We ran HSE06 (partly with r2SCAN force constants) + T-matrix and Boltzmann transport on a substitutional Cr impurity at the Si site in 3C-carborundum (+2 charge state, excluding phonon scattering by free carriers) (remark: the same calculation in r2SCAN missed its lab check on dopants that give free carriers; the defect's scattering is probably a little low; may not be converged in the phonon mesh; from a small supercell, whose images affect the defect strongly) and found that its lattice heat conductivity for 1 × 10¹⁷ defects per cubic centimetre at 300 K is 540 W m⁻¹ K⁻¹, its lattice thermal conductivity at 300 K for a defect concentration of 1 × 10¹⁸ cm⁻³ is 532 W m⁻¹ K⁻¹, its 300 K lattice thermal conductivity at a defect density of 1E19 cm-3 is 472 W m⁻¹ K⁻¹, its lattice contribution to the thermal conductivity at 300 K with 1 × 10²⁰ defects per cm³ is 291 W m⁻¹ K⁻¹ and its lattice thermal conductivity κL (300 K, 1e21 defects/cm³) is 130 W m⁻¹ K⁻¹.